DFT results

The Sr_{Sc} defect in monoclinic AlInSc2N4 (C2/m, No. 12) (1 in 8) was studied in MACE-MPA-0 (machine-learned potential), where its energy of substitution equals 3.47 eV.
Within DFT-r2SCAN, the Sb_{Ge} defect in trigonal GeSi3C3Sn (P3m1, No. 156) (1 in 4) is found to have an energy of substitution of 1.77 eV.
The N_{C} defect (site 1 of 2) in ε-W2C (1 in 9) was studied in DFT-PBEsol (remark: doubtful: it includes the strain energy of another functional's geometry), where its energy of substitution equals -0.43 eV.
The S_{Br} defect in cubic GaLa3Br3 (Pm-3m, No. 221) (1 in 12) was studied in DFT (LDA) (remark: doubtful: it includes the strain energy of another functional's geometry), where its energy of substitution equals -0.65 eV.
Within PET-OMat-S (machine-learned potential), the Sn_{Ga} defect in orthorhombic GaN (Cmc2_1, No. 36) (under -1.2% of biaxial strain in the (11-20) plane, 1 in 16) is found to have an energy of substitution of 2.32 eV.
The N_{C} defect in rhombohedral NbTiC2 (R-3m, No. 166) (1 in 14) was studied in PET-OMat-S (machine-learned potential), where its energy of substitution equals -1.38 eV.
Within DFT (LDA), the Pb_{Au} defect in orthorhombic CuAuO (Cmme, No. 67) (1 in 8) is found to have an energy of substitution of -0.75 eV.
Within PET-OMAD-S+D3(BJ) (machine-learned potential), the Zr_{Hf} defect (site 4 of 5) in trigonal HfSSe (P3m1, No. 156) (1 in 15) is found to have an energy of substitution of -0.03 eV.
Within MACE-MPA-0+D3(BJ) (machine-learned potential), the In_{Si} defect in 2H-SiC (under -0.75% of biaxial strain in the (0001) plane, 1 in 18) is found to have an energy of substitution of 3.60 eV.
Within PBE+rVV10L, the Br_{Se} defect (next to 3 Ge) in orthorhombic SnGeSe2 (Pmn2_1, No. 31) (1 in 16) (remark: doubtful: it includes the strain energy of another functional's geometry) is found to have an energy of substitution of 0.19 eV.
Within PBE+D3(BJ), the Nb_{Mo} defect in trigonal MoWS3Se (P3m1, No. 156) (1 in 4) is found to have an energy of substitution of -0.36 eV.
Within DFT-PBE, the Fe_{Cr} defect in cubic Cr (Im-3m, No. 229) (1 in 32) (remark: doubtful) is found to have an energy of substitution of 0.43 eV.
The As_{Si} defect (next to 3 Ge, 2 Si and 5 W) in orthorhombic W2GeSi3 (Fdd2, No. 43) (1 in 12) was studied in PET-OMat-S (machine-learned potential), where its energy of substitution equals 1.03 eV.
Within DFT-PBEsol, the Ga_{Sn} defect (8-fold site) in orthorhombic Sn3Ba5 (Fmmm, No. 69) (1 in 12) is found to have an energy of substitution of 1.40 eV.
The Ge_{In} defect (site 2 of 2) in trigonal GaIn2P3 (P3m1, No. 156) (1 in 8) was studied in DFT (LDA) (remark: doubtful), where its energy of substitution equals 0.94 eV.
The Cl_{S} defect (next to 1 Nb, 1 Ta and 1 W) in a sheet of W2NbTaS8 (1 in 24) was studied in PET-OMAD-S (machine-learned potential), where its energy of substitution equals -0.47 eV.
The Li_{Cd} defect in trigonal CdGe2SiTe5 (P3m1, No. 156) (1 in 4) was studied in SevenNet-l3i5 (machine-learned potential) (remark: doubtful: it includes the strain energy of another functional's geometry), where its energy of substitution equals -0.72 eV.
The F_{C} defect in cubic Ti4CN3 (Pm-3m, No. 221) (1 in 4) was studied in DFT-PBEsol (remark: doubtful), where its energy of substitution equals -2.43 eV.
The S_{As} defect in tetragonal GaAs (I-4m2, No. 119) (under -3% of biaxial strain in the (001) plane, 1 in 16) was studied in DFT-PBEsol (remark: doubtful), where its energy of substitution equals 0.18 eV.
Within DFT-PBEsol, the O_{F} defect (site 4 of 4) in orthorhombic Al2GaF9 (Cmmm, No. 65) (1 in 18) is found to have an energy of substitution of 3.82 eV.
Zn substituting for Cd (site 4 of 5) in MgCd5Te6 (P3m1) (1 in 15) was studied in r²SCAN+D4 (remark: doubtful: it includes the strain energy of another functional's geometry), where its energy of substitution equals 0.05 eV.
The Bi_{Te} defect in monoclinic Pt2S2SeTe (Pm, No. 6) (1 in 8) was studied in SevenNet-l3i5 (machine-learned potential) (remark: doubtful: it includes the strain energy of another functional's geometry), where its energy of substitution equals -0.09 eV.
Within MACE-MPA-0 (machine-learned potential), the Fe_{W} defect in trigonal WTaSSe3 (P3m1, No. 156) (1 in 4) (remark: doubtful: it includes the strain energy of another functional's geometry) is found to have an energy of substitution of 1.59 eV.
Te substituting for Br in InBr (Cmcm) (1 in 12) was studied in PET-OMat-S (machine-learned potential) (remark: doubtful: it includes the strain energy of another functional's geometry), where its energy of substitution equals 1.53 eV.